Calculated properties

r2SCAN+rVV10 predicts that Ba5Zn3 in P4/mmm, tetragonal has a reflectivity at 450 nm of 52 %, a reflectivity at 550 nm of 54 %, a reflectivity at 633 nm of 56 % and a reflectivity at 650 nm of 59 %.

DFT (r2SCAN) predicts that TiRhAl in P63/mmc, hexagonal has a reflectivity at 450 nm of 55 %, a reflectivity at 550 nm of 61 %, a reflectivity at 633 nm of 61 % and a reflectivity at 650 nm of 61 %.

DFT (r2SCAN) gives B6C in R-3m, rhombohedral a reflectivity at 450 nm of 36 %, a reflectivity at 550 nm of 38 %, a reflectivity at 633 nm of 30 % and a reflectivity at 650 nm of 30 %.

DFT (r2SCAN) gives ZrCu3Ga in P21/m, monoclinic a reflectivity at 450 nm of 49 %, a reflectivity at 550 nm of 51 %, a reflectivity at 633 nm of 57 % and a reflectivity at 650 nm of 57 %.

DFT (r2SCAN) gives triiron tetraselenide in C2/m, monoclinic a reflectivity at 450 nm of 37 %, a reflectivity at 550 nm of 45 %, a reflectivity at 633 nm of 44 % and a reflectivity at 650 nm of 44 %.

DFT (r2SCAN) predicts that Sr2Cu4Zn3Ga in P-4m2, tetragonal has a reflectivity at 450 nm of 71 %, a reflectivity at 550 nm of 75 %, a reflectivity at 633 nm of 76 % and a reflectivity at 650 nm of 76 %.

DFT (r2SCAN) predicts that TaNi2Pt in Cmcm has a reflectivity at 450 nm of 61 %, a reflectivity at 550 nm of 57 %, a reflectivity at 633 nm of 57 % and a reflectivity at 650 nm of 57 %.

r2SCAN+rVV10 gives SrAlSb in Pnma, orthorhombic a reflectivity at 450 nm of 48 %, a reflectivity at 550 nm of 45 %, a reflectivity at 633 nm of 46 % and a reflectivity at 650 nm of 46 %.